Computed values

Within PET-OMAD-S (machine-learned potential), Sn4PdCa [Cmcm] is found to have a cell volume per atom of 24.2 Å³ per atom.
Within r²SCAN, Hg5MgS2Te4 [P3m1] ((0001) biaxial strain, ε = -1.2%) is found to have a cell volume per atom of 31.5 Å³ per atom.
Within PBEsol, Cr3Al2B2 [Cmmm] (+2% biaxial strain in the (001) plane) (remark: not the ground state) is found to have a cell volume per atom of 10.7 Å³ per atom.
Within HSE06, Zn3CdO4 [P-4m2] is found to have a cell volume per atom of 13.0 Å³ per atom.